Calculated properties

DFT (r2SCAN) run on Ag diffusion along the Σ5 (310)[001] symmetric tilt grain boundary in fcc Au (remark: this method missed its lab check) finished: energy of the substitutional Ag above the most stable state of Ag there = 0.00 eV, energy of the pair of substitutional Ag and a vacancy on Au sites above the most stable state of Ag there = 0.13 eV, energy of the Ag interstitial or interstitialcy above the most stable state of Ag there = 0.71 eV
DFT (PBEsol) run on Ag diffusion along the Σ5 (210)[001] symmetric tilt grain boundary in fcc Cu (remark: the same calculation in r2SCAN missed its lab check) finished: energy of the substitutional Ag above the most stable state of Ag there = 0.00 eV, energy of the pair of substitutional Ag and a vacancy on Cu sites above the most stable state of Ag there = 0.12 eV, energy of the Ag interstitial or interstitialcy above the most stable state of Ag there = 0.25 eV